First-principles data

Compound, Space group, System, Theory, Result
Mo3Co4Ni5, "P4/mmm, #123", -2.25% uniaxial strain parallel to [110], DFT-r2SCAN, a-axis lattice constant 3.524 Å; unit-cell parameter c 11.00 Å; ρ 9.937 g/cc; mean NN distance 2.458 Å; shortest bond length from Ni to its first coordination sphere 2.458 Å; largest Ni–ligand distance in the first coordination shell 2.597 Å
MnNi6Ga, "P-6m2, #187", -, DFT-r2SCAN, a-axis lattice constant 5.029 Å; unit-cell parameter c 4.081 Å; ρ 8.858 g/cc; mean NN distance 2.482 Å